Simulation summary

[HSE06] NiCu2Al (Cm): density of states within about 0.4 eV of the Fermi level = 0.286 states/eV per atom
[r2SCAN] Sc6Sb2P (P-62m): lattice constant a = 7.576 Å, lattice constant c = 3.904 Å
[r²SCAN+SOC] TiNb2Sn (P42/mmc): density of states within about 0.4 eV of the Fermi level = 1.164 states/eV per atom
[BEEF-vdW] Co7Ni5 (Pmm2), neutral Co vacancy (site 2 of 5), 36-atom cell: density of states within about 0.4 eV of the Fermi level = 1.179 states/eV per atom, spin polarisation near the Fermi level = -71.57 %, net spin moment of the cell = 43.06 μB, largest spin moment on one atom = 1.738 μB
[PBEsol] CdZnS2 (Pm): lattice constant a = 6.862 Å, lattice constant b = 3.939 Å, lattice constant c = 13.17 Å
[PET-MAD-S 1.6 (machine-learned potential)] In6Ga2P2As5Te (P3m1), pair in the far arrangement: interaction energy of the pair (negative for attraction) = 0.559 eV
[PBEsol+D3(BJ)] ordered ZnS0.375Se0.5Te0.125 (Pm), antimony-for-sulfur substitution (Sb_S) (site 1 of 3), 1-in-6 replacement (remark: doubtful): net spin moment of the cell = 0.448 μB, largest spin moment on one atom = 0.172 μB
[r²SCAN+D3(BJ)] Pd3Sn2S2 (I213), neutral Sn interstitial, 28-atom cell, from the pure elements: formation energy = 2.0 eV
[optB88-vdW] Au2Ag5Zn4 (C2/m), gallium-for-zinc substitution (Ga_Zn) (next to 7 Ag, 2 Au and 3 Zn), 1-in-12 replacement (remark: doubtful: it includes the strain energy of another functional's geometry): substitution energy = 0.2 eV
[r2SCAN] Sc2As (P4/nmm), (001) surface, thickness t = 7.4 Å: mean distance to the nearest neighbour = 2.834 Å, distance between the film's outermost nuclei = 4.989 Å, shortest distance between two atoms = 2.820 Å
[HSE06] Hf7TaC6N2 (Cm), neutral vacancy on the carbon sublattice (V_C) (site 4 of 6), relative to the pure elements, supercell of 48 atoms (remark: doubtful: it includes the strain energy of another functional's geometry): formation energy = 0.7 eV
[HISS] Ni3Ge, (100) film, ca. 9 Å thick, outermost nickel exchanged for copper (remark: doubtful): density of states within about 0.2 eV of the Fermi level = 0.365 states/eV per atom